Calculations on vacancy-mediated W diffusion in zirconium silicide ZrSi2 [#63] (substitutional on the Zr site, bound to V_Zr, lattice parameters c < a < b) with optB86b-vdW on r2SCAN geometries (remark: the same calculation in r2SCAN missed its lab check; an upper bound) yield an activation energy of diffusion at a fixed vacancy concentration of 4.33 eV.
Calculations on orthorhombic Pmc2₁ MgZnO2 with Nb at 2.6×10²¹ cm⁻³ on 12.5% of Mg sites (ordered alloy, periodically repeated neutral dopants, lattice constants fixed at the undoped r2SCAN values, no SOC) with HSE06 on r2SCAN geometries (remark: not checked against measurements) yield a shift on doping of the lowest level into which the conduction band edge splits (majority spin) of -0.492 eV, a spectral weight of the lowest level into which the conduction band edge splits (majority spin) of 9 %, a shift on doping of the second-lowest level into which the conduction band edge splits (majority spin) of -0.405 eV and a spectral weight of the second-lowest level into which the conduction band edge splits (majority spin) of 87 %.
Calculations on a Co atom (in C5H5Co; bonded to 5 C, and to 4 W of the surface) of the adsorbed product of the step CoCp2 → Co(C5H5)* + C5H5* on bare (110)-oriented tungsten surface (coverage 0.88 × 10¹⁴ cm⁻²) with RPBE ΔSCF on r2SCAN+rVV10 geometries (remark: not checked against measurements; the product may have lower forms; less sure for a transition metal in a compound) yield a core-level Co 2p3/2 binding-energy shift (relative to Co bonded to 7 C in gaseous CoCp(CO)2, after adding the adsorbate-free surface's work function) of -2.94 eV.
With r2SCAN ΔSCF on HSE06 geometries, we obtain for an O atom (bonded to 2 Si at 1.59 to 1.74 Å with an angle of 128°; 2.2 Å from the defect's centre; 4.0 Å into the amorphous SiO2 from the interface) at interstitial H (charge -1; 3.5 Å into the amorphous SiO2 from the interface) in a stack of nitrided 4H-SiC(11-20)/SiO2 stack (remark: atoms' shifts narrowly missed their lab check; one small model of the interface) a core-level O 1s binding-energy shift (relative to the mean line inside the amorphous SiO2 without the defect) of -2.31 eV.
With r2SCAN ΔSCF on r2SCAN+rVV10 geometries, we obtain for a C atom (in C8H20HfN2; bonded to 2 H, N and C; C-N 1.47 Å, C-C 1.53 Å; one of 3 alike) of the adsorbed product of the step O-Hf(NEt2)3* + H → O-Hf(NEt2)2* + HNEt2 (earlier: Hf(NEt2)4 binds at O-H and loses NEt2 as HNEt2) on (101) face of alpha-cristobalite SiO2 carrying 4.9 hydroxyls per square nanometre as single silanols (coverage 0.61 × 10¹⁴ cm⁻²) (remark: not checked against measurements; the product may have lower forms) a core-level C 1s binding-energy shift (relative to C bonded to 2 H, N and C in gaseous Hf(NEt2)4, a mean over 8 such atoms) of -0.18 eV, an initial-state part of the C 1s shift (relative to C bonded to 2 H, N and C in gaseous Hf(NEt2)4, a mean over 8 such atoms) of 0.31 eV and a final-state (screening) part of the C 1s shift (relative to C bonded to 2 H, N and C in gaseous Hf(NEt2)4, a mean over 8 such atoms) of -0.49 eV.
With optB86b-vdW on r2SCAN geometries, we obtain for a Hf substitutional on Zr in zirconium carbide ZrC [#225] (remark: not checked against measurements) a solution energy (against bulk Hf and bulk Zr) of -0.10 eV.
With r2SCAN, we obtain for a V_O defect in the vicinity of the interface between Al2O3 and the As-terminated (001) surface of GaAs (2.2 Å into the amorphous Al2O3 from interface 1, the upper As-terminated (001) face of GaAs against Al2O3, at a site bonded to 4 Al, Fermi level at the VBM of GaAs, against O2 molecules) (remark: one site in one model; includes a wider rearrangement of the stack; not converged with the cell's size; not checked against measurements) a formation energy (charge 0) of 6.33 eV.
Calculations on Nb at the Σ13 (31-40)[0001] symmetric tilt grain boundary in hcp Ru (substituting for Ru 0.7 Å from the boundary plane, one solute atom per 0.83 nm²) with r2SCAN (remark: this method missed its lab check) yield a segregation energy from a substitutional site in bulk Ru (negative if bound) of -0.46 eV.
Calculations on a surface Ti atom (bonded to 8 Si, and to Cl and Si of the adsorbate; level with the adsorbate-free surface's top heavy atom; one of 2 alike) beside intact adsorbed SiCl2 on clean C54-TiSi2(001) (coverage 0.64 × 10¹⁴ cm⁻²) with RPBE ΔSCF on r2SCAN+rVV10 geometries (remark: its lab check passed, but had no case like this; the thin slab distorts; the surface is metastable, as it has a lower form; its calibration, in a metal, may not carry over; at best metastable, as a reacted form is lower) yield a core-level Ti 2p3/2 binding energy (from the Fermi level, calibrated to one measured line) of 453.84 eV.
Calculations on the reaction 5 Ti(N(CH3)2)4(g) + 3/2 Si3H8(g) → Ti5Si3(s) + 20 CH3NCH2(g) + 13 H2(g) + 3/2 SiH4(g) with CCSD(T) with measured sublimation enthalpies and rev-vdW-DF2's formation energy of the solid yield a reaction enthalpy at 298 K of 22.40 eV.
Calculations on a Pd substitutional on Al in wurtzite AlN (N↑ − N↓ equivalent to 1 μB at q = +2 and 2 μB at q = +1) with HISS (remark: this method missed its lab check) yield a transition level above valence band (+2/+1) of 0.39 eV and a transition level below conduction band (+2/+1) of 6.23 eV.
With r2SCAN+rVV10//rev-vdW-DF2, we obtain for the surface step H2* → 2 H* over Si-terminated Mo3Si(110) carrying 8.9 Cl per nm² (1.35 nm² surface supercell) (remark: the same calculation in rev-vdW-DF2 missed its lab check on clean surfaces' barriers; the saddle has no imaginary mode on a rigid slab; the saddle is mainly another motion than the bond's breaking; it binds differently on the clean surface) an energy of the transition state less that on the clean surface, both relative to the gas of 0.60 eV.
Calculations on (Sc, Nb) co-doped SrZrO3 perovskite (1 Sc and 1 Nb on Zr sites per 8 f.u.) (lowest-energy arrangement found, stress-free, space group P-1, pseudocubic axes with a ≤ b ≤ c, single domain at 0 K, clamped strain) with PBEsol (remark: the same calculation in r2SCAN+rVV10 missed its lab check; its force constants are noisier than usual) yield a lowest principal static permittivity of 39.6, a middle principal static permittivity of 43.1 and a highest principal static permittivity of 47.9.
Calculations on Ga on Al's site next to interstitial H in θ-Al2O3 [C2/m] (charge 0, spin 1/2, on the Al site with 4 O at a mean 1.77 Å, about C1 symmetry, nucleus: Al with 6 O at 1.82 to 2.02 Å, 4.32 Å from the atom with the most spin) with HSE06 (remark: this charge is never the stable one; the isotropic part lacks core polarization) yield an isotropic ²⁷Al hyperfine coupling a of 18.0 MHz and an axial ²⁷Al hyperfine coupling b (A∥ = a + 2b) of 1.44 MHz.
Calculations on interstitial H near the GeO2/Ge(001) interface (amorphous GeO2 layer, 0.3 Å away from interface 2, bonded to 1 oxygen atom(s) when the charge is +1 and 1 when it is -1) with HISS (remark: one site in one model; includes a wider rearrangement of the stack; the H stays a proton, with its electrons on the stack's own atoms; the same calculation in HSE06 missed its lab check) yield an effective correlation energy U (charge 0) of -0.21 eV.
Calculations on the reaction AlH3(N(CH3)3)* → AlH3* + N(CH3)3* on Mo(110) precovered with 8.0 Cl per nm² (1.12 nm² cell) with optB88-vdW//rev-vdW-DF2 (remark: the same calculation in rev-vdW-DF2 missed its lab check on clean surfaces' barriers; the barrier may be too high, as the path starts above the reactants' lowest state; the layer rearranges into a higher form than its reference, and a lower one may exist; only an estimate, as no saddle converged) yield an energy of the transition state relative to the gas-phase reactant of 0.49 eV.